Simulation summary

BEEF-vdW run on monoclinic AgZnGaS3 (space group Cm), P at the S position (next to 1 Ag, 1 Ga and 2 Zn), 1 in 18 (remark: doubtful: it includes the strain energy of another functional's geometry) finished: substitutional energy = 1.9 eV